At the r2SCAN level, the (011) surface plane of Cu3Sn [Pmmn, #59] (D0a structure, axes b < c < a, 16.0 Å slab, relaxed in the 1×1 cell, cut between atomic planes 0.61 Å apart, with Cu outermost on both sides, for the Sn atom 1.08 Å below the outermost atom) shows an outward relaxation relative to the bulk-terminated position of 0.21 Å, an in-plane shift Δr∥ from the bulk lattice site of 0.19 Å, a QTAIM atomic charge of 0.24 e and a shortest tin-copper distance of 2.595 Å.